DFT results

α-Ta2C (P-3m1, no. 164), biaxially strained by +3% in the (11-20) plane, cell otherwise fixed; DFT-PBEsol; electronic DOS in a window of about ±0.2 eV centered on the Fermi energy 0.246 states/eV per atom; ΔE vs. the undeformed cell 45.12 meV per atom; average in-plane stress (tensile positive) 16.84 GPa